4H-SiC, beryllium replacing carbon, 4H structure, k site of the C sublattice, defect charge -2; PBEsol (partly with r²SCAN force constants) + T-matrix (remark: not checked against measurements; the defect's scattering is probably a little low; a charged defect's resonance can depend on the cell's size; the change in the bonds probably reaches beyond the atoms calculated); frequency of the lowest phonon-scattering resonance, sharp or broad, determined from scattering phase shifts: 7.7 THz